Computed values

We ran ωB97M-V//ωB97X-D3(BJ) on gaseous Ru(allyl)Cl(CO) (name: (allyl)(carbonyl)chlororuthenium) (remark: not checked against measurements) and found that its vertical IE is 8.52 eV, its AIE is 8.19 eV, its vertical electron affinity is 0.71 eV, its EA_ad is 1.72 eV and its vertical detachment energy (VDE) of the anion is 2.86 eV.
When Ti(CH3CH(CH3)OH)(CH3CH(CH3)O)3N adsorbed on N/Ti-terminated TiN(100) is calculated with r2SCAN+rVV10//rev-vdW-DF2 (remark: the same calculation in rev-vdW-DF2 missed its lab check), the ΔEf (vs. Ti(s), CH4(g), H2O(g), NH3(g), H2(g)) is 1.55 eV.
When CO adsorbed on W(110)-(2×1)-O with 0.5 ML O in threefold hollows (molecular adsorbate, areal density 0.88 nm⁻²) is calculated with rev-vdW-DF2, the shortest C_ads–W_surf bond distance is 2.02 Å.
We ran optB88-vdW//rev-vdW-DF2 on the surface reaction cyclo[C(CCH2)CHCH(O)CHCHCH](ads) → cyclo[C(CCH)CHCH(O)CHCHCH](ads) + H(ads) on Mo(111) (remark: the same calculation in rev-vdW-DF2 missed its lab check) and found that its energy barrier for the surface reaction from the adsorbed initial state is 0.56 eV.
We ran scalar-relativistic r2SCAN on an isolated pair of neutral F and As atoms (lowest electronic state found) and found that its E(HOMO) at a distance of 0.45 Å is -4.30 eV, its E(HOMO) at a distance of 0.5 Å is -4.20 eV, its E(HOMO) at a distance of 0.6 Å is -4.08 eV, its E(HOMO) at a distance of 0.7 Å is -3.85 eV, its E(HOMO) at a distance of 0.8 Å is -4.28 eV and its E(HOMO) at a distance of 0.9 Å is -4.09 eV.
We ran DD-PBE0 on r2SCAN geometries on interstitial La in amorphous Ga2O3 (in charge state +3, EF = (E_VBM + E_CBM)/2, averaged over the most favourable site per cell) (remark: not checked against measurements; a learned potential made the glass) and found that its incorporation energy relative to an isolated La atom is -12.08 eV.
When gaseous AlH(NH2) (name: amidohydridoaluminium) is calculated with r2SCAN-D4//ωB97X-D3(BJ) (remark: not checked against measurements), the vertical IE is 7.88 eV, the AIE is 7.02 eV, the vertical electron affinity is 0.48 eV, the EA_ad is 0.80 eV and the vertical detachment energy (VDE) of the anion is 1.05 eV.
We ran rev-vdW-DF2 on RuO3(OH)(ads) → RuO4(ads) + H(ads) on the Ru(10-15) surface (remark: this method missed its lab check) and found that its energy barrier for the surface reaction from the adsorbed initial state is 1.00 eV.
When wurtzite Al0.67Sc0.33N with P on 8.33% of the anion sites (stress-free, one quasi-random Al32Sc16P4N44 cell, single domain) is calculated with r2SCAN meta-GGA (remark: not checked against measurements), the e33 piezoelectric coefficient is 1.79 C/m2, the e31 piezoelectric coefficient is -0.58 C/m2, the e15 piezoelectric coefficient is -0.21 C/m2 and the piezoelectric stress constant e31,f of a clamped thin film is -1.41 C/m2.
We ran PBE0-D3(BJ)/SMD//B3LYP-D4 on the wet-etch step in which H2SO4 in water breaks the Ge-O bond of Ge(OH)3-OSiH3 (cluster model of the oxide formed on SiGe) (associative mechanism, 3 additional explicit waters, preformed etchant complex at 1 mol/L) (remark: this method missed its lab check; the change with temperature is unreliable) and found that its log10 of the reaction rate per bond in 1/s from the Eyring equation at 80 °C with the preassociated etchant complex at 1 M is 5.2 and its log10 of the reaction rate per bond in 1/s from the Eyring equation at 160 °C with the preassociated etchant complex at 1 M is 4.7.
We ran ωB97M-V//r2SCAN+rVV10 on EtNH2 adsorbed on fluorinated α-Al2O3(0001), with 15.3 bridging F per nm² (molecular adsorbate, areal density 0.73 nm⁻²) (remark: not checked against measurements) and found that its energy of adsorption, negative when adsorption is favorable is -0.34 eV.
We ran rev-vdW-DF2 on the fragmentation of adsorbed Si3H8 into adsorbed SiH3SiHSiH3 and one hydrogen adatom on the Si-terminated (112) face of tetragonal MoSi2 with silicon predeposited at an areal density of 16.9 atoms/nm² (1.24 nm² of surface per periodic cell) (remark: this method missed its lab check on clean surfaces' barriers; the surface itself rearranges; the layer rearranges into a lower form than its reference; the layer has a lower arrangement that the search missed; counts from the reactant's rearranged layer) and found that its energy barrier for the surface reaction from the adsorbed initial state is 0.37 eV and its reverse reaction barrier with respect to separately adsorbed products is 1.75 eV.
When Mn substituting for Hf (MnHf) in baddeleyite-type hafnium dioxide (charge +2, spin 5/2, about C1 symmetry, nucleus: Hf with 7 O at 2.02 to 2.29 Å, 3.89 Å from the atom with the most spin) is calculated with DD-PBE0 on HSE06 geometries (remark: hardly checked against measurements for such a metal; the isotropic part lacks core polarization), the A_iso(¹⁷⁷Hf) is -5.24 MHz and the ¹⁷⁷Hf anisotropic hyperfine parameter b (A∥ = a + 2b) is 0.17 MHz.
We ran HSE06 hybrid DFT on a Si interstitial complexed with In on a lattice site (Si_i–In_Si) in silicon (Si) (charge 0, spin 1/2, about Cs symmetry, nucleus: Si with 4 Si at 2.35 to 2.37 Å, 2.8 Å from the atom with the most spin) (remark: probably depends on the cell's size; the isotropic part lacks core polarization) and found that its ²⁹Si isotropic hf coupling (Axx + Ayy + Azz)/3 is -87.5 MHz and its ²⁹Si dipolar hyperfine coupling T (A∥ = a_iso + 2T) is 0.26 MHz.
We ran ωB97M-V//ωB97X-D3(BJ) on gaseous PdH⁻ (anion of: palladium monohydride) and found that its GS spin multiplicity is 1.
We ran LAK on r2SCAN geometries on an O atom (bonded to 3 In; 1.93 Å from the defect) at an O vacancy (charge +2; the missing O was bonded to 4 In; nearest metals In at 1.9 Å, In at 2.3 Å, In at 2.6 Å, In at 2.8 Å and In at 3.0 Å) in glassy In2O3 (remark: such values missed their lab check; a learned potential made the glass; the sign means little, as η is near 1) and found that its oxygen-17 quadrupolar coupling C_Q is 3.25 MHz.
We ran r2SCAN meta-GGA on a Si dangling bond (backed by one Ge, one O and one Si) with added Br near the interface of HfO2/SiO2 on Si0.75Ge0.25(001) strained to Si (0.6 Å into the Si0.75Ge0.25 from interface 1, the upper (001) face of Si0.75Ge0.25 against SiO2) (remark: one site in one model; shallow levels aren't counted; a lower structure may be missing) and found that its sole stable charge state within the Si0.75Ge0.25 band gap is 0.00 e.
We ran rev-vdW-DF2 on Co/Si-terminated CoSi(100) with adsorbed SiHI3 (remark: an adsorbate has partly split; some starts fell apart, so it may be short-lived) and found that its smallest bond length between I of the adsorbate and Co of the surface is 2.54 Å, its nearest-neighbour distance from adsorbate Si to surface Si is 2.48 Å, its maximum I–Si bond distance in the adsorbate is 2.97 Å and its silicon–hydrogen bond length in the adsorbate is 1.50 Å.
When O-vacancy defect near the interface of an amorphous SiO2 film on amorphous InGaZnO4 (site with 1 Ga and 2 In neighbors in amorphous InGaZnO4, 1.3 Å away from interface 1) is calculated with r2SCAN meta-GGA (remark: one site in one model; one charge is only metastable; not converged with the cell's size; a lower structure may be missing; the same calculation in HSE06 missed its lab check), the thermodynamic charge-state transition energy (+2/+1) measured from the valence band top of amorphous InGaZnO4 is 2.52 eV.
We ran ωB97X-D3(BJ) on gaseous TiF2Cl⁻ (triplet, anion of: chlorodifluorotitanium) (remark: a ground state's spin is unsure) and found that its zero-point energy is 0.113 eV.
We ran HSE06 hybrid DFT on interstitial K in 3C-SiC (space group F-43m) (remark: a lower state may be missing; this method missed its lab check on levels) and found that its FWHM at room temperature of the luminescence from hole capture by a centre of charge 0 is 0.33 eV.
We ran PBEsol (partly with r2SCAN force constants) + T-matrix and Boltzmann transport on interstitial C in wurtzite AlN (space group P63mc) (charge -2, no free-carrier scattering, 1e20 defects/cm³, averaged over directions) (remark: the same calculation in r2SCAN missed its lab check on dopants that give free carriers; the defect's scattering is probably a little low; from a small supercell, whose images affect the defect strongly) and found that its loss of lattice thermal conductivity (LTC) at room temperature is 60 % and its thermal resistivity increment ΔW (300 K) is 4.8 m K/kW.
When an O monovacancy close to the am-Al2O3/beta-Ga2O3(-201) heterointerface (6.0 Å into the β-Ga2O3 from interface 2, at a site bonded to 4 Ga) is calculated with TASK (remark: one site in one model; shallow levels aren't counted), the stable charge with the Fermi level at the VBM of β-Ga2O3 is 2 e and the stable charge with the Fermi level at the CBM of β-Ga2O3 is 0.00 e.
We ran HSE06 on r2SCAN geometries on an O atom (bonded to 1 In and 2 Ga; 3.28 Å from the defect) at an O vacancy holding one H (charge +1; as H on metal; the missing O was bonded to 1 In, 1 Ga and 1 Zn; nearest metals In at 2.1 Å, Zn at 2.4 Å, Ga at 3.3 Å, In at 3.5 Å and Zn at 3.7 Å) in underdense amorphous InGaZnO4 of density 5.24 g/cm³ (remark: such values missed their lab check; a learned potential made the glass; includes a lasting rearrangement of the glass) and found that its oxygen-17 quadrupolar coupling C_Q is 6.30 MHz.
When InAs (F-43m) with Cd on 3.7% of the In sites (6.6×10²⁰ cm⁻³) (periodic array of neutral dopants, at the undoped r2SCAN+rVV10 lattice, no spin-orbit coupling) is calculated with HSE06 on r2SCAN geometries (remark: not checked against measurements), the Fermi level position below the valence band maximum of the undoped host at the same hole concentration with a jellium background is 0.218 eV.
We ran BEEF-vdW on rev-vdW-DF2 geometries on an ordered monolayer of the carboxylic acid C13H26O2 (R-COOH → RCOO* + H*, R = dodecyl, H* on a surface anion) on bare m-ZrO2(-111) surface (remark: this kind of calculation missed its lab check) and found that its more stable of the coverages 2.25 and 4.51 by energy per molecule is 2.25 molecules/nm².
When formation of the CF3⁻ fragment ion from gas-phase Sb(CF3)Cl2⁻ by neutral loss of SbCl2 is calculated with ωB97M-V//ωB97X-D3(BJ) (remark: not checked against measurements), the reaction energy for dissociation at 0 K is 2.47 eV.
We ran r2SCAN meta-GGA on a Ga atom (neighbours O at 1.79, 1.83 and 1.85 Å; nearest metal Ga at 2.88 Å; 1.65 Å from the defect) at an O vacancy (charge +1; the missing O was bonded to 3 Ga; nearest metals Ga at 1.6 Å, Ga at 1.9 Å, Ga at 2.4 Å, Zn at 3.5 Å and Zn at 3.7 Å) in gallium zinc oxide (amorphous, 1 Ga per 2 Zn) (remark: not checked against measurements; a learned potential made the glass; this method's Ga and In couplings were 30 to 70% too small in two measured radicals; the isotropic part lacks core polarization; this form is never the stable one in HSE06) and found that its isotropic hyperfine parameter for ⁶⁹Ga is 887 MHz, its principal hyperfine parameter Aii(⁶⁹Ga), smallest by absolute value is 832 MHz, its ⁶⁹Ga hyperfine principal value (intermediate in magnitude) is 836 MHz and its principal value of A(⁶⁹Ga) with the largest magnitude is 994 MHz.
We ran ωB97X-D3(BJ) on gaseous SnMeCl (name: chloro(methyl)tin) and found that its Sn-C internuclear distance is 2.164 Å, its Sn-Cl internuclear distance is 2.369 Å and its θ_C-Sn-Cl is 94 deg.
We ran BEEF-vdW on rescaled rev-vdW-DF2 geometries on I substituting for one Si atom at a depth of 4.5 Å in Si-terminated CoSi2(111) (remark: the same calculation in rev-vdW-DF2 missed its lab check on pure metals; the thin clean slab is slightly more stable with its upper planes slid) and found that its ΔE for host + HI(g) → host with I replacing one Si + ½ H2(g) + Si(s) is 3.61 eV and its impurity segregation energy, E(this site) − E(same site type 6.1 Å deep) is -0.01 eV.
We ran optB88-vdW//rev-vdW-DF2 on CH3C(CH3)N surface species on a TaSi2(10-12) slab with silicon termination (remark: the same calculation in rev-vdW-DF2 missed its lab check) and found that its E_f [CH4(g)/NH3(g)/H2(g) reference] is 1.34 eV.
We ran rev-vdW-DF2 on an ordered monolayer of the phosphonic acid C12H11O3P (R-PO(OH)2 → RPO3H* + H*, R = biphenyl-4-yl, H* on a surface anion) on bare anatase TiO2(101) (2.58 molecules per nm², 1 per cell) (remark: this kind of calculation missed its lab check) and found that its film thickness from the topmost atom of the uncoated substrate to the topmost atom of the monolayer, ignoring hydrogen is 8.6 Å.